Calculated properties

1. tetragonal Au2Zn2In (I4/mmm), substitutional Sn on the In site (Sn_In), 1 in every 5 substituted: DFT-r2SCAN substitution energy 0.25 eV
2. cubic BaY2O4 (Fd-3m), substitutional Rb on the Ba site (Rb_Ba), 1 in every 8 substituted: DFT-HSE06 (remark: doubtful: the run may have ended in a false, metastable or unconverged electronic or spin state) calculated max. energy gap near E_F 4.838 eV, calculated HOMO-LUMO energy gap ΔE_HL 0.000 eV